DFT results

Task: estimate the hybrid DFT (HSE06) result for the plutonium nickel carbide PuNiC$_2$ (space group Amm2).
Answer: DOS within ~0.2 eV of E$_F$ 0.267 states/eV per atom, spin polarization ratio near the Fermi energy 28.47 % and largest on-site spin moment 4.553 μB

Task: estimate the DFT (PBEsol) result for the (100) face of cerium cobalt germanide CeCoGe (space group P4/nmm) (6.1 Å film).
Answer: DOS within ~0.2 eV of E$_F$ 2.675 states/eV per atom, spin polarization ratio near the Fermi energy 69.49 % and largest on-site spin moment 0.656 μB

Task: estimate the hybrid DFT (HSE06) result for a (100)-oriented ZrHfCN surface (space group I$\bar{4}$m2) (11.5 Å film) (remark: doubtful).
Answer: DOS within ~0.2 eV of E$_F$ 0.143 states/eV per atom

Q: What does N12 give for the (110) surface of YRhSb (space group F-43m) (6.9 Å film)?
A: The DOS within ~0.2 eV of E$_F$ is 0.838 states/eV per atom.

Q: What does r2SCAN+SOC give for TiAgAl2 (space group P4mm)?
A: The DOS within ~0.2 eV of E$_F$ is 0.502 states/eV per atom and the avg. Fermi velocity v$_F$ is 4.128 10⁵ m/s.

Task: estimate the r2SCAN+SOC result for the (010) surface of BaMg5Pt2 (space group Immm) (8.2 Å film) (remark: doubtful).
Answer: DOS within ~0.2 eV of E$_F$ 0.467 states/eV per atom

Task: estimate the r2SCAN-L result for Sc3Ir2Ni (space group P4/mmm).
Answer: DOS within ~0.2 eV of E$_F$ 0.440 states/eV per atom

Task: estimate the DFT (PBEsol) result for the (100) face of Au-In compound Au$_4$In (space group I4/m) (6.6 Å film) (remark: doubtful).
Answer: DOS within ~0.2 eV of E$_F$ 0.241 states/eV per atom

Q: What does SG4 give for the (001) face of tantalum nickel boride TaNiB (space group Cmcm) (9.1 Å film) (remark: doubtful)?
A: The DOS within ~0.2 eV of E$_F$ is 0.638 states/eV per atom.

Task: estimate the vdW-DF-C09 result for the Ti-Ir-Au compound Ti$_4$IrAu (space group P4/mmm).
Answer: DOS within ~0.2 eV of E$_F$ 0.504 states/eV per atom

Q: What does DFT (PBEsol) give for the (001) face of Ti-Rh compound Ti$_2$Rh (space group I4/mmm) (14.5 Å film)?
A: The DOS within ~0.2 eV of E$_F$ is 1.210 states/eV per atom.

Task: estimate the rev-vdW-DF2 result for the (100) face of Ru-Co-Cu compound RuCo$_2$Cu (space group I$\bar{4}$m2) (7.0 Å film).
Answer: DOS within ~0.2 eV of E$_F$ 1.440 states/eV per atom, spin polarization ratio near the Fermi energy -33.30 % and largest on-site spin moment 1.812 μB

Q: What does r2SCAN+SOC give for the Au-Al compound Au$_4$Al (space group Cmmm)?
A: The DOS within ~0.2 eV of E$_F$ is 0.281 states/eV per atom.

Q: What does DFT (r2SCAN) give for a (100)-oriented ruthenium dinitride surface (space group Pnnm) (4.1 Å film)?
A: The DOS within ~0.2 eV of E$_F$ is 0.604 states/eV per atom.

Q: What does HISS give for the (010) surface of BaSbAs (space group P21/m) (8.5 Å film) (remark: doubtful)?
A: The DOS within ~0.2 eV of E$_F$ is 0.282 states/eV per atom.

Q: What does HISS give for VCo2Si3 (space group R3m)?
A: The DOS within ~0.2 eV of E$_F$ is 0.267 states/eV per atom.